Calculated properties

Formula, Space group, Case, Method, Remark, Result
C4H5BrN2O, P-1, at 1 GPa, r²SCAN+D3(BJ), -, calculated band gap 3.98 eV
AgGa2PSe2, I-4m2, -, r2SCAN meta-GGA, -, density 5.195 g/cm³; mean distance to the nearest neighbour 2.435 Å; lattice constant a 3.909 Å; lattice constant c 18.25 Å; mean distance from the Ga site to its 4 nearest neighbours 2.400 Å
Ca2CdPBi, Cmc2_1, -1.5% uniaxial strain along [100], DFT-LDA, doubtful: the gap is so narrow that the bands may be crossed or inverted, calculated smallest direct gap 0.087 eV
silicon tetrafluoride, C2/c, -, r²SCAN+D3(BJ), doubtful, hole mass (harmonic mean over directions) 6.825 m_e